Within LAK on r2SCAN geometries, an O atom (neighbours Ga at 1.86 Å (which has 5 O), Ga at 1.88 Å (4 O), In at 2.31 Å (4 O), In at 2.42 Å (6 O); 3.77 Å from the defect) at an O vacancy (charge 0; the missing O was bonded to 3 In and 1 Zn; nearest metals In at 1.7 Å, Zn at 1.7 Å, In at 2.3 Å, In at 2.6 Å and Ga at 3.6 Å) in amorphous InGaZnO4 (remark: such values missed their lab check; a learned potential made the glass) is found to have a ¹⁷O C_Q of -1.38 MHz and a quadrupolar asymmetry parameter η_Q of 0.89.